indium gallium aluminum nitride (InGaAlN<sub>3</sub>) [P3m1], (0001) in-plane biaxial strain of +2.25%, no out-of-plane cell relaxation by DFT-r2SCAN => reciprocal of the direction-averaged inverse hole effective mass 0.561 m₀
Ho-Co-Cd-Ga compound HoCoCd<sub>2</sub>Ga<sub>3</sub> [P-4m2], under biaxial strain of +3% in the (001) plane by DFT-PBE => unit-cell parameter a 4.494 Å, cell parameter along the c axis 6.968 Å, crystallographic density D<sub>x</sub> 7.762 g cm⁻³, avg. NN distance r<sub>NN</sub> 2.751 Å, shortest Cd–neighbor distance in the first coordination shell 2.643 Å, longest Cd bond length in the first coordination shell 3.179 Å
Ti-Ta-Co-Al compound TiTaCo<sub>2</sub>Al<sub>8</sub> [Imm2] by DFT-PBEsol => longest Ti bond length in the first coordination shell 3.073 Å
Mn3Co3Sn2 [P-4m2] by PET-OMat-S (machine-learned potential) => elastic tensor component C<sub>44</sub> 70.23 GPa
ordered Mg<sub>0.25</sub>Zn<sub>0.75</sub>Se [R-3m] by DFT-r2SCAN => E<sub>form</sub> -0.75 eV/atom
HfSnSeS<sub>3</sub>, 2D sheet, -0.8% in-plane uniaxial strain perpendicular to the shortest lattice vector by revPBE (remark: doubtful: the gap is so narrow that the bands may be inverted) => m<sub>e</sub>* 0.33 m₀
ruthenium chromium nitride (RuCrN<sub>2</sub>) [P3m1], same cell size and shape as RuWN<sub>2</sub> by DFT-PBE => DOS near E<sub>F</sub> (about ±0.2 eV) 0.784 states/eV per atom, near-E<sub>F</sub> spin polarization -12.15 %, maximum atom-resolved spin moment 1.489 Bohr magnetons
molybdenum chromium oxide (MoCr<sub>3</sub>O<sub>8</sub>) [Cmmm] by SevenNet-0 (machine-learned potential) => G<sub>VRH</sub> 56.01 GPa, Young's modulus (Voigt–Reuss–Hill average) 150.8 GPa